{"formula": "4H-SiC", "sg": "No. 186", "case": "sulfur–titanium complex (S_C–Ti_Si), 4H polytype, charge 0, spin 1, on the quasi-cubic site of C and the quasi-cubic site of Si, about C3v symmetry, nucleus: C with 4 Si at 1.87 to 1.89 Å, 4.06 Å from the atom with the most spin, mean of 6 alike", "xc": "HSE06", "principal ¹³C hyperfine coupling constant of smallest magnitude [MHz]": 5.50, "intermediate-magnitude principal value of the ¹³C hyperfine tensor [MHz]": 5.72, "A(¹³C) principal value (largest in magnitude) [MHz]": 6.97, "core-polarization contribution to the ¹³C isotropic hyperfine coupling constant [MHz]": -0.21}
{"formula": "cubic diamond (C)", "case": "nitrogen-vacancy (NV) center (N_C–Vac_C), charge 0, spin 1/2, about Cs symmetry, nucleus: C with 4 C at 1.53 to 1.55 Å, 4.41 Å from the atom with the most spin", "xc": "HSE06", "remark": "may be spin-contaminated", "principal ¹³C hyperfine coupling constant of smallest magnitude [MHz]": -22.4, "intermediate-magnitude principal value of the ¹³C hyperfine tensor [MHz]": -22.7, "A(¹³C) principal value (largest in magnitude) [MHz]": -34.8, "core-polarization contribution to the ¹³C isotropic hyperfine coupling constant [MHz]": 4.16}